First-principles data

Compound; Space group; Functional; Result
NbMnFe; Imma; MACE-MPA-0 (machine-learned potential); "isotropic shear modulus μ (Hill approximation) 49.68 GPa; VRH Young's modulus 136.0 GPa; polycrystalline Poisson's ratio ν (Hill average) 0.369; longitudinal acoustic velocity (polycrystalline average) 5.261 km s⁻¹; isotropic aggregate V_S 2.399 km s⁻¹; elastic Debye temperature θ_D 341.9 K"
Ti6Cu2RuZn3; Cmmm; PET-OMat-S (machine-learned potential); "isotropic shear modulus μ (Hill approximation) 44.03 GPa; VRH Young's modulus 118.3 GPa; maximum phonon frequency at Γ (simulation cell) 268.4 cm⁻¹; ΔH_mix relative to Ti₂RuZn (P4/mmm) and Ti₂CuZn (P4/mmm) -7.341 meV/atom; polycrystalline Poisson's ratio ν (Hill average) 0.344; longitudinal acoustic velocity (polycrystalline average) 5.322 km s⁻¹"
Ga₂Ru₃Ta; P4/mmm; HSE06; "isotropic shear modulus μ (Hill approximation) 124.2 GPa; VRH Young's modulus 318.6 GPa; second-order elastic constant C11 445.8 GPa; second-order elastic constant C12 152.6 GPa; second-order elastic constant C13 147.6 GPa; second-order elastic constant C33 412.4 GPa"
TiMg₆O₈; Fm3̄m; rigid-ion Morse (force field); "isotropic shear modulus μ (Hill approximation) 82.26 GPa; VRH Young's modulus 206.5 GPa; second-order elastic constant C11 229.0 GPa; second-order elastic constant C12 96.32 GPa; second-order elastic constant C44 95.00 GPa; polycrystalline Poisson's ratio ν (Hill average) 0.255"
Sn₃Ge₃N₈; R3̄m; PBEsol; "isotropic shear modulus μ (Hill approximation) 114.7 GPa; VRH Young's modulus 288.6 GPa; second-order elastic constant C11 379.4 GPa; second-order elastic constant C12 121.9 GPa; second-order elastic constant C13 89.75 GPa"
NiTiBaAs₂; I4̄m2; PBEsol; "isotropic shear modulus μ (Hill approximation) 34.53 GPa; VRH Young's modulus 89.04 GPa; second-order elastic constant C11 120.6 GPa; second-order elastic constant C12 52.51 GPa; second-order elastic constant C13 50.41 GPa; second-order elastic constant C33 92.09 GPa"
Al₄InAs₂Sb₃; Cm; PET-OMAD-S+D3(BJ) (machine-learned potential); "isotropic shear modulus μ (Hill approximation) 27.06 GPa; VRH Young's modulus 70.32 GPa; polycrystalline Poisson's ratio ν (Hill average) 0.299; estimated Vickers hardness (empirical correlation) 4.086 GPa; longitudinal acoustic velocity (polycrystalline average) 4.516 km s⁻¹; isotropic aggregate V_S 2.417 km s⁻¹"
AgYSi; P6̄m2; SevenNet-l3i5 (machine-learned potential); "isotropic shear modulus μ (Hill approximation) 39.01 GPa; VRH Young's modulus 100.5 GPa; second-order elastic constant C11 163.1 GPa; second-order elastic constant C12 70.80 GPa; second-order elastic constant C13 55.77 GPa; second-order elastic constant C33 78.91 GPa"
NaHTe; P2₁/m; PBEsol; "isotropic shear modulus μ (Hill approximation) 4.52 GPa; VRH Young's modulus 12.41 GPa; polycrystalline Poisson's ratio ν (Hill average) 0.373; longitudinal acoustic velocity (polycrystalline average) 2.479 km s⁻¹; isotropic aggregate V_S 1.114 km s⁻¹"
PbAlHf₄; I422; MACE-MPA-0 (machine-learned potential); "isotropic shear modulus μ (Hill approximation) 39.17 GPa; VRH Young's modulus 105.3 GPa; second-order elastic constant C11 154.0 GPa; second-order elastic constant C12 117.8 GPa; second-order elastic constant C13 73.89 GPa; second-order elastic constant C33 172.0 GPa"
NiIrRu₂; Pmm2; MACE-MPA-0 (machine-learned potential); "isotropic shear modulus μ (Hill approximation) 161.8 GPa; VRH Young's modulus 411.9 GPa; polycrystalline Poisson's ratio ν (Hill average) 0.273; longitudinal acoustic velocity (polycrystalline average) 6.089 km s⁻¹; isotropic aggregate V_S 3.402 km s⁻¹; elastic Debye temperature θ_D 474.1 K"
Pt₂TiSc; Pmma; SevenNet-l3i5 (machine-learned potential); "isotropic shear modulus μ (Hill approximation) 32.26 GPa; VRH Young's modulus 90.21 GPa; polycrystalline Poisson's ratio ν (Hill average) 0.398; longitudinal acoustic velocity (polycrystalline average) 4.016 km s⁻¹; isotropic aggregate V_S 1.651 km s⁻¹; elastic Debye temperature θ_D 216.6 K"
ScLiBr₄; P2/m; rVV10; "isotropic shear modulus μ (Hill approximation) 9.29 GPa; VRH Young's modulus 24.03 GPa; polycrystalline Poisson's ratio ν (Hill average) 0.293"
ZnCd₂MgS₄; Pm; PBE0-1/3; "isotropic shear modulus μ (Hill approximation) 22.35 GPa; VRH Young's modulus 60.15 GPa; maximum phonon frequency at Γ (simulation cell) 352.6 cm⁻¹; polycrystalline Poisson's ratio ν (Hill average) 0.345; longitudinal acoustic velocity (polycrystalline average) 4.882 km s⁻¹; isotropic aggregate V_S 2.372 km s⁻¹"
TiNbGe₂; P2/m; PET-OMat-S (machine-learned potential); "isotropic shear modulus μ (Hill approximation) 46.08 GPa; VRH Young's modulus 123.5 GPa; polycrystalline Poisson's ratio ν (Hill average) 0.340; longitudinal acoustic velocity (polycrystalline average) 5.177 km s⁻¹; isotropic aggregate V_S 2.548 km s⁻¹; elastic Debye temperature θ_D 333.0 K"
NbW₃C₄; Cmm2; PET-MAD-S 1.6 (machine-learned potential); "isotropic shear modulus μ (Hill approximation) 206.2 GPa; VRH Young's modulus 502.1 GPa; polycrystalline Poisson's ratio ν (Hill average) 0.218; longitudinal acoustic velocity (polycrystalline average) 6.546 km s⁻¹; isotropic aggregate V_S 3.932 km s⁻¹; elastic Debye temperature θ_D 586.2 K"
GaAlN₂; Cm; r2SCAN; "isotropic shear modulus μ (Hill approximation) 121.0 GPa; VRH Young's modulus 303.3 GPa; maximum phonon frequency at Γ (simulation cell) 727.0 cm⁻¹; ΔH_mix relative to AlN (P63mc) and GaN (P63mc) 5.420 meV/atom; polycrystalline Poisson's ratio ν (Hill average) 0.253; estimated Vickers hardness (empirical correlation) 18.28 GPa"
CdAsP; I2₁2₁2₁; r2SCAN; "isotropic shear modulus μ (Hill approximation) 25.32 GPa; VRH Young's modulus 64.64 GPa; polycrystalline Poisson's ratio ν (Hill average) 0.276; longitudinal acoustic velocity (polycrystalline average) 4.023 km s⁻¹; isotropic aggregate V_S 2.237 km s⁻¹"
In3Ga3Sb4As2; P3m1; PBEsol; "isotropic shear modulus μ (Hill approximation) 26.01 GPa; VRH Young's modulus 66.42 GPa; second-order elastic constant C11 85.69 GPa; second-order elastic constant C12 33.41 GPa; second-order elastic constant C13 25.54 GPa; second-order elastic constant C33 106.4 GPa"
TlAlK₂Te₄; I4̄2m; PET-OMAD-S+D3(BJ) (machine-learned potential); "isotropic shear modulus μ (Hill approximation) 15.15 GPa; VRH Young's modulus 37.82 GPa; maximum phonon frequency at Γ (simulation cell) 290.6 cm⁻¹; ΔH_mix relative to KTlTe₂ (I4/mcm) and KAlTe₂ (I4/mcm) 8.579 meV/atom; polycrystalline Poisson's ratio ν (Hill average) 0.248; longitudinal acoustic velocity (polycrystalline average) 2.821 km s⁻¹"
Co₂Cr; P6₃/mmc; SevenNet-l3i5 (machine-learned potential); "isotropic shear modulus μ (Hill approximation) 50.74 GPa; VRH Young's modulus 140.5 GPa; second-order elastic constant C11 255.2 GPa; second-order elastic constant C12 185.4 GPa; second-order elastic constant C13 152.8 GPa; second-order elastic constant C33 348.9 GPa"
V6Pd2CuAu; Amm2; SevenNet-0 (machine-learned potential); "isotropic shear modulus μ (Hill approximation) 49.40 GPa; VRH Young's modulus 137.3 GPa; maximum phonon frequency at Γ (simulation cell) 333.0 cm⁻¹; ΔH_mix relative to V₃PdCu (I4mm) and V₃PdAu (I4mm) 2.322 meV/atom; polycrystalline Poisson's ratio ν (Hill average) 0.390; longitudinal acoustic velocity (polycrystalline average) 5.420 km s⁻¹"
TiLi₃NaS₄; P4̄3m; PET-OMat-S (machine-learned potential); "isotropic shear modulus μ (Hill approximation) 9.21 GPa; VRH Young's modulus 24.39 GPa; second-order elastic constant C11 46.80 GPa; second-order elastic constant C12 11.37 GPa; second-order elastic constant C44 5.75 GPa; polycrystalline Poisson's ratio ν (Hill average) 0.325"
GeSn₃Te₃Se; Amm2; PET-OMAD-S (machine-learned potential); "isotropic shear modulus μ (Hill approximation) 19.42 GPa; VRH Young's modulus 50.11 GPa; polycrystalline Poisson's ratio ν (Hill average) 0.290; longitudinal acoustic velocity (polycrystalline average) 3.205 km s⁻¹; isotropic aggregate V_S 1.744 km s⁻¹; elastic Debye temperature θ_D 188.7 K"
ZrWSi₂; P2₁/m; PET-OMat-S (machine-learned potential); "isotropic shear modulus μ (Hill approximation) 83.58 GPa; VRH Young's modulus 216.4 GPa; polycrystalline Poisson's ratio ν (Hill average) 0.294; longitudinal acoustic velocity (polycrystalline average) 5.749 km s⁻¹; isotropic aggregate V_S 3.103 km s⁻¹; elastic Debye temperature θ_D 410.6 K"
HfY₂P₃; P3̄m1; PET-OMAD-S (machine-learned potential); "isotropic shear modulus μ (Hill approximation) 68.17 GPa; VRH Young's modulus 167.9 GPa; second-order elastic constant C11 190.1 GPa; second-order elastic constant C12 49.09 GPa; second-order elastic constant C13 72.64 GPa; second-order elastic constant C33 169.6 GPa"
Cd2InAl3O8; R-3m; PET-OMat-S (machine-learned potential); "isotropic shear modulus μ (Hill approximation) 65.86 GPa; VRH Young's modulus 172.6 GPa; second-order elastic constant C11 239.9 GPa; second-order elastic constant C12 87.86 GPa; second-order elastic constant C13 99.23 GPa; second-order elastic constant C33 330.0 GPa"
ZnCd3Sb4P4; P1; MACE-MPA-0 (machine-learned potential); "isotropic shear modulus μ (Hill approximation) 12.02 GPa; VRH Young's modulus 31.99 GPa; maximum phonon frequency at Γ (simulation cell) 347.8 cm⁻¹; ΔH_mix relative to CdSbP (C2) and ZnSbP (C2) 0.370 meV/atom; polycrystalline Poisson's ratio ν (Hill average) 0.331; longitudinal acoustic velocity (polycrystalline average) 3.011 km s⁻¹"
Ga₆Ca₄O₁₃; I4̄3m; PBEsol; "isotropic shear modulus μ (Hill approximation) 26.37 GPa; VRH Young's modulus 72.27 GPa; second-order elastic constant C11 122.7 GPa; second-order elastic constant C12 77.64 GPa; second-order elastic constant C44 29.31 GPa"
NaBTiO₄; I4̄; PBEsol; "isotropic shear modulus μ (Hill approximation) 33.54 GPa; VRH Young's modulus 84.94 GPa; second-order elastic constant C11 112.4 GPa; second-order elastic constant C12 27.77 GPa; second-order elastic constant C13 39.29 GPa"
GaKSi; P6₃/mmc; PET-MAD-S 1.6+D3(BJ) (machine-learned potential); "isotropic shear modulus μ (Hill approximation) 30.28 GPa; VRH Young's modulus 71.77 GPa; second-order elastic constant C11 120.5 GPa; second-order elastic constant C12 29.12 GPa; second-order elastic constant C13 8.08 GPa; second-order elastic constant C33 49.56 GPa"
Zn₂Pt₄Mg₂B; I4/mmm; PET-OMAD-S (machine-learned potential); "isotropic shear modulus μ (Hill approximation) 30.24 GPa; VRH Young's modulus 84.96 GPa; second-order elastic constant C11 245.3 GPa; second-order elastic constant C12 120.5 GPa; second-order elastic constant C13 109.5 GPa; second-order elastic constant C33 186.5 GPa"